Computed values

Si3N4(0001) (β phase, NH2: 6.0 nm⁻², NH: 6.0 nm⁻²), surface N atom (bonded to 2 H and Si, and to Hf of the adsorbate; donating an H bond to N; 0.1 Å below the adsorbate-free surface's top heavy atom; one of 3 alike) beside the adsorbed product of the step Hf-N-H* + SiH2Cl2 → Hf-N-SiH2Cl* + HCl (earlier: HfCl4 binds at N-H and loses Cl as HCl, then NH3 replaces the grafted group's Cl with NH2, releasing HCl (three times)), coverage 0.67 per nm² / PBEsol ΔSCF on r2SCAN+rVV10 geometries (remark: its lab check passed, but had no case like this; the product may have lower forms) / BE(N 1s) relative to E_vac of the surface prior to adsorption (single-line experimental calibration) 402.38 eV / N 1s relative binding energy (substrate line set to zero) 1.83 eV
monoclinic HfO2 (P21/c), Co on Hf's site, charge 0, spin 5/2, about C1 symmetry, nucleus: O with 3 Hf at 2.13 to 2.25 Å and 1 Co at 2.14 Å, 2.14 Å from the atom with the most spin / DFT-HSE06 (remark: a lower, rearranged state exists) / oxygen-17 hyperfine interaction tensor eigenvalue closest to zero -5.27 MHz / principal component of A(¹⁷O) with the second-largest magnitude -6.75 MHz / ¹⁷O HFC principal value Aii (greatest in magnitude) -13.5 MHz / core correction A1c to the ¹⁷O Fermi-contact hyperfine coupling 2.10 MHz
amorphous gallium zinc oxide (Ga:Zn = 1:2 in atomic ratio) with interstitial hydrogen, charge -1, with H bonded to Ga at 1.63 Å, Zn at 1.80 Å, and 2.31 Å from the nearest O / DFT-r2SCAN (remark: a learned potential made the glass; this method's wavenumbers just missed their lab check) / highest-frequency H vibrational mode (harmonic) 1655 cm⁻¹ / Bader charge of the hydrogen atom -0.44 e
bare amorphous InGaZnO4, O atom (bonded to C, and to Zn of the surface) of intact adsorbed HCOOH, coverage 0.86 per nm² / r2SCAN+rVV10 (remark: one small patch, and a learned potential made the glass; at best metastable, as a reacted form is lower) / bond distance R(O–C) 1.24 Å / adsorbate–substrate bond distance d(O–Zn) 2.01 Å / z − z(top heavy atom of the adsorbate-free surface) 0.2 Å
gas-phase dissociative ionization e⁻ + Zn(allyl)Cl → ZnCl⁺ + allyl + 2 e⁻ / ωB97M-V//ωB97X-D3(BJ) (remark: not checked against measurements) / thermochemical threshold Eth(0 K) 11.36 eV
amorphous In-Ga oxide (In:Ga = 2:1), In atom (bonded to 6 O; 3.56 Å from the defect) at interstitial H (charge -1; as H on metal; nearest metals In at 1.8 Å, In at 2.2 Å, In at 2.5 Å, In at 3.0 Å and In at 3.2 Å) / LAK on r2SCAN geometries (remark: such values missed their lab check, which had only other elements; a learned potential made the glass; usually not the lowest form at this charge; includes a lasting rearrangement of the glass) / QCC C_Q for In-115 -395 MHz
adsorbed cyclo[C(C(CH)(CH2))CCHC(CH3)CHCH] on the Ru(10-15) surface / rev-vdW-DF2 (remark: this method missed its lab check) / E_f (vs. CH4(g), H2(g)) 6.98 eV
bare Cu(111) as against amorphous SiO2 with 4.1 × 10¹⁴ OH/cm², initial uptake of pentakis(dimethylamido)tantalum after the inhibitor butanethiol (100 Pa; a layer with a one-molecule gap in each cell wherever it stays), precursor at 10 Pa / transition-state theory on r2SCAN+rVV10 (no better than guessing on published processes) (remark: this method missed its lab check on sticking probabilities; first steps on ideal surfaces, not a film's selectivity; one patch of a glass that a learned potential made; the limits are for a further step that takes 1 s or no time; the slab has a lower form; this approach missed its lab check on selectivity; uptake on Cu(111) is rough) / lower limit of log10 of the uptake-rate ratio Cu(111)/SiO2 at 150 °C -41.9 / lower limit of log10 of the uptake-rate ratio Cu(111)/SiO2 at 250 °C -35.0 / upper limit of log10(R_Cu(111)/R_SiO2) for uptake at 150 °C -35.8 / upper limit of log10(R_Cu(111)/R_SiO2) for uptake at 250 °C -30.0
dissociation of adsorbed CH3CH(CH2)OH into adsorbed CH3C(CH2)OH and H on Ni(111) / harmonic transition-state theory on optB88-vdW//rev-vdW-DF2 (remark: the same calculation in rev-vdW-DF2 missed its lab check on barriers) / log10 of the rate constant of the forward reaction in s⁻¹ at 200 °C 9.1 / log10 of the rate constant of the forward reaction in s⁻¹ at 300 °C 9.8 / log10 of the rate constant of the forward reaction in s⁻¹ at 400 °C 10.2 / log₁₀(k_−1/s⁻¹), reverse step, per site with θ = 1 for each reacting adsorbate, T = 300 °C 6.1
rutile SnO2 (P42/mnm), vacancy on O's site, charge +2, no free-carrier scattering, 1e20 defects/cm³, 300 K, relaxation-time approximation / HSE06 (partly with r2SCAN force constants) + T-matrix and Boltzmann transport (remark: the same calculation in r2SCAN missed its lab check on dopants that give free carriers; the defect's scattering is probably a little low; a lower structure may have been missed; this charge state may not be the stable one) / vibrational frequency below which modes carry 50% of the phonon heat flux 2.6 THz / phonon MFP Λ at κ_cum/κL = 50% 68 nm
surface reaction Rh(PF3)2(a) → Rh(PF3)(a) + PF3(a) on Si-terminated MnP-structured RhSi(011) (axes b < a < c) / rev-vdW-DF2 (remark: this method missed its lab check) / activation barrier relative to the adsorbed reactant 1.40 eV
a-In–Ga–Zn–O with cation ratio In:Ga:Zn = 1:1:2, Ga atom (neighbours O at 1.81, 1.82, 1.85 and 1.89 Å; nearest metal Zn at 2.84 Å), defect-free, quenched sample 2 / DFT-r2SCAN (remark: not checked against measurements; a learned potential made the glass) / initial-state Ga 1s core-level shift (CLS) from the mean Ga binding energy in the defect-free film 0.09 eV
slab model of the orthorhombic Pca21 Hf0.5Zr0.5O2 (011) surface (free-standing, 8 cation layers), polar axis c, Hf and Zr in alternate planes, with 3 HCl taken up on each face per 37 Å² cell / r2SCAN+rVV10 (remark: not checked against measurements; it may have no barrier to the lower form; only metastable) / interplanar spacing of cation planes 7 and 8, indexed from the surface the polarization points toward 1.875 Å
insertion reaction MoOCl3 + SiH2 → MoO(SiH2Cl)Cl2 in the gas phase / PW6B95-D3(BJ)//ωB97X-D3(BJ) (remark: the same calculation in ωB97M-V missed its lab check on activation energies) / transition-state enthalpy at 298 K (relative to the separated reactants, doublet path, step 2 of 2) -226.8 kJ/mol
the gas-phase ion-pair formation e⁻ + PdO(OH) → PdO⁺ + OH⁻ + e⁻ / CCSD(T)//ωB97X-D3(BJ) (remark: not checked against measurements) / thermochemical threshold Eth(0 K) 9.88 eV
amorphous In-Ga-Zn oxide (In:Ga:Zn = 2:1:1), O atom (bonded to 2 In and 1 Ga at 1.87 to 2.17 Å) (the higher in coupling of 2 such), defect-free, quenched sample 7 / HSE06 on r2SCAN geometries (remark: such values missed their lab check; a learned potential made the glass) / ¹⁷O quadrupole coupling C_Q (eQV_zz/h) 5.36 MHz